Calculations on the gas-phase dissociative electron attachment e⁻ + AlMe2(hfac) → AlMe(hfac)⁻ + CH3 (hfac: hexafluoroacetylacetonato) with PBE0-D3(BJ)//ωB97X-D3(BJ) (remark: not checked against measurements; a ground state's spin is unsure) yield a 0 K thermochemical limit for the reaction of 1.19 eV.
With r2SCAN+rVV10, we obtain for a Pca2_1 HfO2 (101) slab in vacuum (12 cation layers) (polar direction c, 36 Å² surface cell with 1 H⁺ attached to the negative face and 1 OH⁻ to the positive face) (remark: not checked against measurements) an average net cation charge from Bader analysis in cation layer 7, counted from the face with positive bound charge of 2.66 e, an average net cation charge from Bader analysis in cation layer 8, counted from the face with positive bound charge of 2.66 e, an average net cation charge from Bader analysis in cation layer 9, counted from the face with positive bound charge of 2.66 e, an average net cation charge from Bader analysis in cation layer 10, counted from the face with positive bound charge of 2.66 e, an average net cation charge from Bader analysis in cation layer 11, counted from the face with positive bound charge of 2.66 e and an average net cation charge from Bader analysis in cation layer 12, counted from the face with positive bound charge of 2.60 e.
Calculations on the reaction HfCl4 → HfCl3* + Cl* at a full inhibitor layer of acetylacetone (enol) (bound by Hacac + OH* → C5H7O2* + H2O; 2.8 per nm²) on Cu2O(100) with 5.6 bridging OH per nm² (a model of copper's native oxide) (1.43 nm² cell, gas at 10 Pa) with transition-state theory on optB88-vdW//r2SCAN+rVV10 (remark: not checked against measurements; from a constrained structure, not a true saddle; in the adsorbed product the ligand only bridges to the surface; the product can fall back, so it assumes a further step that takes 1 s; the top may be a constrained point on the way into the layer; with estimated vibrations) yield a log10 of the net rate per site in s⁻¹ at 150 °C, for this reaction in the absence of competing ones of -4.9, a log10 of the net rate per site in s⁻¹ at 250 °C, for this reaction in the absence of competing ones of -6.3 and a log10 of the net rate per site in s⁻¹ at 350 °C, for this reaction in the absence of competing ones of -7.3.
Calculations on Zn(C2H5)F/Rh(111) with optB88-vdW//rev-vdW-DF2 (remark: the same calculation in rev-vdW-DF2 missed its lab check on binding energies; some starts fell apart, so it may be short-lived) yield a harmonic ΔG_ads at 200 °C, 10 Pa of -0.19 eV, a harmonic ΔG_ads at 300 °C, 10 Pa of 0.05 eV and a harmonic ΔG_ads at 400 °C, 10 Pa of 0.28 eV.
With PBE0-D3(BJ)//ωB97X-D3(BJ), we obtain for the formation of MoO2 and CO2 from MoO3 and CO by gas-phase O-atom transfer (remark: the same calculation in ωB97M-V missed its lab check on activation energies; the saddle lies below the separated products; part of the path wasn't followed, so the barrier may be higher) an activation enthalpy ΔH‡ at 298 K relative to separated reactants (singlet pathway) of -69.1 kJ/mol.
Calculations on Zn on Ta(110) in pseudomorphic registry with PBEsol (remark: the same calculation in r2SCAN+rVV10 missed its lab check on wetting) yield a film growth energy per atom for ML 1 with unstrained bulk metal as the reference (negative sign = wetting) of -0.51 eV, an energy per atom to add ML 2, referenced to strain-free bulk metal of 0.03 eV, an energy per atom to add ML 3, referenced to strain-free bulk metal of 0.05 eV, an excess surface energy of the monolayer-covered substrate over the bare substrate, bulk-metal reference of -1.07 J m-2, a monolayer binding energy per adatom, relative to atoms in vacuum, for the first ML (> 0 if bound) of 2.09 eV and an energy per film atom to move the first monolayer from on top of the substrate to just below its top layer of 1.10 eV.
With r2SCAN on HSE06 geometries, we obtain for interstitial Fe in 4H-SiC [P63mc] (4H polytype, charge 0, spin 1, about C3v symmetry, nucleus: Si with 4 C at 1.85 to 2.05 Å and 1 Fe at 2.21 Å, 2.21 Å from the atom with the most spin, mean of 3 alike) a Voronoi spin population of the atom of 0.015 electrons.
With r2SCAN+rVV10, we obtain for atomic O adsorbed on hydroxylated wurtzite ZnO(10-10), with 3.0 terminal OH, 3.0 bridging OH and 3.0 H2O per nm² (coverage 0.75 per nm², reacted: O2H (with OH from the surface, on Zn)) (remark: not checked against measurements; other products may be lower) a ΔE_ads, reactive, from the gas phase (exothermic < 0) of -1.87 eV.